First-principles data

PET-OMat-S (machine-learned potential) run on cattierite (CoS2), (001) surface, 8.1 Å thick layer finished: specific surface energy = 0.27 J/m^2
PBE run on Ti6NbN7 (R-3m), C substituting for N (site 1 of 4), 14.3% C finished: lattice parameter a = 3.030 angstrom, unit-cell edge length c = 51.99 angstrom, mean distance between the dopant and its 6 nearest neighbours = 2.153 angstrom, per-atom volume change ΔV/V0 = 0.909 %